{"compound": "amorphous InGaZnO4 with 6.9 OH groups/nm²", "system": "Co atom (in a molecule with no bond to the surface; bonded to 7 C) of intact adsorbed CoCp(CO)2, adsorption density 0.86 nm⁻²", "method": "r2SCAN+rVV10", "remark": "one small patch, and a learned potential made the glass; the surface is metastable, as it has a lower form", "shortest bond length Co-C [Å]": 1.71, "longest bond length Co-C [Å]": 2.10, "height above the adsorbate-free surface's top heavy atom [Å]": 1.6}